First-principles data

Q: What does r2SCAN give for La2PtC in Cmcm?
A: The volumetric mass density is 8.73 g/cm^3, the ΔE vs. competing phases is 177 meV atom⁻¹, the cohesive energy (E_coh) is 5.90 eV atom⁻¹ and the density of states at the Fermi level is 0.19 per eV per atom.

Task: estimate the r2SCAN result for Zr₃WOs₃ in R3̄, No. 148.
Answer: volumetric mass density 14.13 g/cm^3, ΔE vs. competing phases 118 meV atom⁻¹, cohesive energy (E_coh) 7.48 eV atom⁻¹ and density of states at the Fermi level 0.21 per eV per atom